Computed values

Calculations on an O atom (neighbours Ga at 1.82 Å (which has 4 O), In at 2.14 Å (6 O), In at 2.22 Å (5 O), In at 2.62 Å (5 O); 2.41 Å from the defect) at an O vacancy holding one H (charge +1; as H on metal; the missing O was bonded to 2 In and 1 Ga; nearest metals Ga at 1.8 Å, In at 2.0 Å, In at 2.4 Å, Zn at 3.2 Å and Zn at 3.3 Å) in a-InGaZnO<sub>4</sub> cooled at a rate of 3 × 10¹² K/s with DFT (r2SCAN) (remark: such values missed their lab check; a learned potential made the glass; the sign means little, as η is near 1) yield a ¹⁷O quadrupole coupling C_Q (eQV_zz/h) of -2.87 MHz and an asymmetry parameter of the nuclear quadrupole interaction of 1.